Within r2SCAN, tetragonal Ir<sub>5</sub>Cd<sub>2</sub>SiB<sub>2</sub> [P4/mbm, No. 127] is found to have a total magnetic moment per atom of 0.0 μB/atom.
Within PBE0, hexagonal La2O3 [P-3m1] is found to have a total magnetic moment per atom of 0.0 μB/atom.
Within HSE06+D3, monoclinic NbW<sub>2</sub>Se<sub>2</sub>S<sub>3</sub>Cl [Pm, No. 6] is found to have a total magnetic moment per atom of 0.0 μB/atom.
Within r2SCAN+rVV10, tetragonal ZnIn<sub>2</sub>GeN<sub>4</sub> [I-42m, No. 121] is found to have a total magnetic moment per atom of 0.0 μB/atom.
orthorhombic BaIn<sub>4</sub>O<sub>7</sub> [Cmcm, No. 63] was studied in HSEsol, where its total magnetic moment per atom equals 0.0 μB/atom.
Within r2SCAN, rhombohedral Nb<sub>2</sub>Re<sub>4</sub>Ni<sub>6</sub>P<sub>11</sub>S<sub>2</sub> [R3m, No. 160] is found to have a total magnetic moment per atom of 0.0 μB/atom.
TaO2 [I41/a] was studied in r2SCAN, where its total magnetic moment per atom equals 0.0 μB/atom.
hexagonal CsY<sub>3</sub>Zr<sub>5</sub>N<sub>9</sub> [P6<sub>3</sub>mc, No. 186] was studied in r2SCAN+rVV10, where its total magnetic moment per atom equals 0.0 μB/atom.
triclinic GdFe<sub>15</sub>InSi<sub>15</sub>O<sub>48</sub> [P1, No. 1] was studied in HSEsol, where its total magnetic moment per atom equals 0.0 μB/atom.
hexagonal ReOs<sub>3</sub>Ir<sub>3</sub> [P6<sub>3</sub>/m, No. 176] was studied in r2SCAN, where its total magnetic moment per atom equals 0.0 μB/atom.
Within r2SCAN+rVV10, rhombohedral CaHgO<sub>2</sub> [R-3m, No. 166] is found to have a total magnetic moment per atom of 0.0 μB/atom.
tetragonal Zn<sub>3</sub>Ga<sub>2</sub>Ge<sub>3</sub>As<sub>8</sub> [P-4, No. 81] was studied in r2SCAN+rVV10, where its total magnetic moment per atom equals 0.0 μB/atom.
Within PBEsol, hexagonal aluminum diboride (AlB<sub>2</sub>) [P6/mmm, No. 191] is found to have a total magnetic moment per atom of 0.0 μB/atom.
ThHf2O6 [P-31m] was studied in PBE0, where its total magnetic moment per atom equals 0.0 μB/atom.
Li3Mn3O8 [R-3m] was studied in r2SCAN, where its total magnetic moment per atom equals 0.6 μB/atom.
tetragonal FeAlN<sub>2</sub> [I-42d, No. 122] was studied in r2SCAN, where its total magnetic moment per atom equals 0.0 μB/atom.
Y2Po3 [R-3m] was studied in r2SCAN, where its total magnetic moment per atom equals 0.0 μB/atom.
triclinic KRu<sub>11</sub>O<sub>44</sub>(BrO<sub>3</sub>) [P1, No. 1] was studied in optB86b-vdW, where its total magnetic moment per atom equals 0.0 μB/atom.
Within r2SCAN+rVV10, LiAuSc6I12 [R-3] is found to have a total magnetic moment per atom of 0.0 μB/atom.
Within r2SCAN, tetragonal Ta<sub>5</sub>P<sub>4</sub> [I4/m, No. 87] is found to have a total magnetic moment per atom of 0.0 μB/atom.
tetragonal HfZnAsN [P4/nmm, No. 129] was studied in r2SCAN, where its total magnetic moment per atom equals 0.0 μB/atom.
Within r2SCAN, Hf6RhGa2 [P-62m] is found to have a total magnetic moment per atom of 0.0 μB/atom.
Within r2SCAN+rVV10, AlZr2Te2 [I4/mmm] is found to have a total magnetic moment per atom of 0.0 μB/atom.
Within r2SCAN, HoPd2Ge [Pnma] (remark: 4f moments left out) is found to have a total magnetic moment per atom of 0.0 μB/atom.
Within r2SCAN, triclinic NdTiSbO<sub>6</sub> [P-1, No. 2] (remark: 4f moments left out) is found to have a total magnetic moment per atom of 0.0 μB/atom.
Within r2SCAN, cubic Sc<sub>6</sub>ReN<sub>8</sub> [Fm-3m, No. 225] is found to have a total magnetic moment per atom of 0.0 μB/atom.
Within r2SCAN+U+rVV10, orthorhombic Ni<sub>3</sub>(Se<sub>2</sub>O<sub>7</sub>)(SeO<sub>4</sub>)<sub>2</sub> [Cmcm, No. 63] (remark: the magnetic order is undecided) is found to have a total magnetic moment per atom of 0.1 μB/atom.
Within HSE06, MgBeAlF7 [P213] is found to have a total magnetic moment per atom of 0.0 μB/atom.
Within r2SCAN, trigonal KAgIn<sub>2</sub>O<sub>4</sub> [P-3m1, No. 164] is found to have a total magnetic moment per atom of 0.0 μB/atom.
Within r2SCAN+rVV10, monoclinic Cd<sub>30</sub>SnSe<sub>16</sub>S<sub>16</sub> [Cm, No. 8] is found to have a total magnetic moment per atom of 0.0 μB/atom.
Al4Sb2Te3 [Imm2] was studied in r2SCAN+D4, where its total magnetic moment per atom equals 0.0 μB/atom.
Within r2SCAN, tetragonal Hf<sub>4</sub>TaN<sub>5</sub> [I4/mmm, No. 139] is found to have a total magnetic moment per atom of 0.0 μB/atom.